zinc pyroarsenate in C2/m (at 15 GPa) was studied in PBEsol0, where its lowest zone-center optical phonon frequency (negative if imaginary) equals -123.5 1/cm.

SrMgHfPt2 in I-4m2 was studied in MACE-MPA-0 (machine-learned potential), where its lowest zone-center optical phonon frequency (negative if imaginary) equals 81.85 1/cm.

Within DFT-PBEsol, LaCr₂Si₂C in P4/mmm (+0.5% uniaxial strain along [001]) is found to have a lowest zone-center optical phonon frequency (negative if imaginary) of 164.6 1/cm.

ScInO₃ in P6₃/mmc was studied in MACE-MPA-0 (machine-learned potential), where its lowest zone-center optical phonon frequency (negative if imaginary) equals -135.3 1/cm.

Within DFT-PBEsol, FeNi₂Te₄ in C2/m (+3% biaxial strain in the (001) plane, other dimensions held) is found to have a lowest zone-center optical phonon frequency (negative if imaginary) of 56.71 1/cm.

ordered Sc₀.₂₅Al₀.₇₅N in P3m1 (-1% biaxial strain in the (0001) plane) was studied in DFT-PBEsol, where its lowest zone-center optical phonon frequency (negative if imaginary) equals 111.8 1/cm, its isotropic average of the lattice thermal conductivity tensor at 300 K equals 94.69 W/m-K, its lattice thermal conductivity perpendicular to the c axis at 300 K equals 121.1 W/m-K, its phonon thermal conductivity along the c-axis at 300 K equals 41.90 W/m-K and its directionally averaged lattice thermal conductivity at 300 K without isotope scattering equals 94.76 W/m-K.

Within rVV10, ZrSnS4 in P2/m is found to have a lowest zone-center optical phonon frequency (negative if imaginary) of 32.04 1/cm.

InGaAl2P4 in P-42m (+2.4% uniaxial strain along [001], other dimensions held) was studied in PET-OMAD-S (machine-learned potential), where its lowest zone-center optical phonon frequency (negative if imaginary) equals 70.40 1/cm.

Ca4TaNbN6 in C2 was studied in HISS, where its lowest zone-center optical phonon frequency (negative if imaginary) equals -107.8 1/cm.

InGa₅P₄As₂ in P1 was studied in DFT (r2SCAN), where its lowest zone-center optical phonon frequency (negative if imaginary) equals 68.98 1/cm.

Within rVV10, silicon monophosphide in C2/m (+1.5% uniaxial strain along [010]) is found to have a lowest zone-center optical phonon frequency (negative if imaginary) of 95.34 1/cm.

Within DFT (r2SCAN), TlFeB₂O₆ in R3̄ (remark: not the ground state) is found to have a lowest zone-center optical phonon frequency (negative if imaginary) of 140.6 1/cm.